10-micron film of diamond-structure carbon containing 5 × 10¹⁵ dopants per cm³; PBE electron-phonon scattering with PBE bands corrected to HSE06, in an energy-diffusion equation; electrons' drift velocity at breakdown 1.77 10⁷ cm/s